Computed values

When rock-salt LaTe [Fm-3m] (temperature: 1600) is calculated with PET-MAD, the linear thermal expansivity α averaged over 300–1600 K in MD with a foundation potential is 15.6 ×10⁻⁶ K⁻¹ and the axial CTE anisotropy α_max − α_min (300–1600 K, universal MLIP MD) is 0.0 ×10⁻⁶ K⁻¹.